RuAl2 (P-3m1)
functional: SevenNet-0 (machine-learned potential)
formation energy: -0.46 eV/atom

trigonal K$_3$GdV$_2$O$_8$ (P$\bar{3}$m1)
functional: PBE+U
net magnetic moment: 0.50 μB/atom